Simulation summary

At the HSE06 on r2SCAN geometries level, a Ga atom (bonded to 4 O; 1.98 Å from the defect) at an O vacancy holding one H (charge +1; as H on metal; the missing O was bonded to 1 In, 2 Ga and 1 Zn; nearest metals Ga at 2.0 Å, Ga at 2.0 Å, Zn at 2.1 Å, In at 2.4 Å and Zn at 3.7 Å) in InGaZnO$_{4}$ (amorphous, low density, 5.24 g/cm³) (remark: such values missed their lab check; a learned potential made the glass; the structure isn't a minimum in HSE06) shows a quadrupole coupling C_Q of ⁷¹Ga of -14.9 MHz.